DFT results

r2SCAN+rVV10 run on monoclinic In2SiSe5 (space group Pc) finished: cell volume per atom = 28.1 Å^3/atom